{"formula": "tetragonal P₅Ti₄", "sg": "I4/m", "xc": "PET-OMAD-S (machine-learned potential)", "shear modulus (VRH average) [GPa]": 56.49, "E_VRH [GPa]": 138.8, "second-order elastic constant C11 [GPa]": 181.4, "second-order elastic constant C12 [GPa]": 32.58, "second-order elastic constant C13 [GPa]": 16.64, "second-order elastic constant C33 [GPa]": 281.0}
{"formula": "trigonal ordered Cd₀.₂₅Mg₀.₇₅S₀.₆₂₅Te₀.₃₇₅", "sg": "P3m1", "xc": "PET-MAD-S 1.6 (machine-learned potential)", "shear modulus (VRH average) [GPa]": 17.24, "E_VRH [GPa]": 46.19, "second-order elastic constant C11 [GPa]": 72.36, "second-order elastic constant C12 [GPa]": 38.04, "second-order elastic constant C13 [GPa]": 32.13, "second-order elastic constant C33 [GPa]": 82.11}
{"formula": "rock-salt SnSe", "sg": "Fm-3m", "lab value": "SnSe (Pnma): longitudinal speed of sound 2730 m/s (ultrasonic pulse echo), transverse speed of sound 1250 m/s (ultrasonic pulse echo); SnSe (α, Pnma): shear modulus 16 GPa, Young's modulus 39 GPa, Poisson's ratio 0.22", "xc": "r2SCAN+rVV10", "shear modulus (VRH average) [GPa]": 32.93, "E_VRH [GPa]": 82.50, "E − E(Pnma) [meV atom⁻¹]": 35.00, "Poisson's ratio (Voigt–Reuss–Hill average)": 0.253, "longitudinal wave velocity of the polycrystalline aggregate [km/s]": 4.038, "S-wave velocity of the polycrystalline material [km/s]": 2.322}
{"formula": "triclinic C₆H₁₂N₄O₈Sn", "sg": "P1̄", "xc": "r2SCAN+D3(BJ)", "shear modulus (VRH average) [GPa]": 3.38, "E_VRH [GPa]": 9.06, "Poisson's ratio (Voigt–Reuss–Hill average)": 0.341}
{"formula": "Rh2GaAs", "sg": "Pmc21", "xc": "MACE-MPA-0 (machine-learned potential)", "shear modulus (VRH average) [GPa]": 51.19, "E_VRH [GPa]": 136.4, "Poisson's ratio (Voigt–Reuss–Hill average)": 0.332, "longitudinal wave velocity of the polycrystalline aggregate [km/s]": 4.709, "S-wave velocity of the polycrystalline material [km/s]": 2.360, "Debye temperature derived from elastic moduli [K]": 313.9}
{"formula": "trigonal Al₅AsInSb₅", "sg": "P3m1", "xc": "SevenNet-l3i5 (machine-learned potential)", "shear modulus (VRH average) [GPa]": 17.37, "E_VRH [GPa]": 46.48, "second-order elastic constant C11 [GPa]": 73.09, "second-order elastic constant C12 [GPa]": 35.92, "second-order elastic constant C13 [GPa]": 33.48, "second-order elastic constant C33 [GPa]": 78.32}
{"formula": "Zr3Bi2Sb", "sg": "Cmcm", "xc": "PET-OMAD-S (machine-learned potential)", "shear modulus (VRH average) [GPa]": 58.16, "E_VRH [GPa]": 144.4, "Poisson's ratio (Voigt–Reuss–Hill average)": 0.241, "longitudinal wave velocity of the polycrystalline aggregate [km/s]": 4.256, "S-wave velocity of the polycrystalline material [km/s]": 2.485, "Debye temperature derived from elastic moduli [K]": 284.9}
{"formula": "rhombohedral Co₃CuTaW", "sg": "R3m", "xc": "MACE-MPA-0 (machine-learned potential)", "shear modulus (VRH average) [GPa]": 76.51, "E_VRH [GPa]": 206.7, "second-order elastic constant C11 [GPa]": 352.9, "second-order elastic constant C12 [GPa]": 200.0, "second-order elastic constant C13 [GPa]": 164.7, "second-order elastic constant C33 [GPa]": 319.1}